orthorhombic bismuth dioxide in Pna2_1, #33 / r2SCAN+rVV10 / E_form: -1.17 eV per atom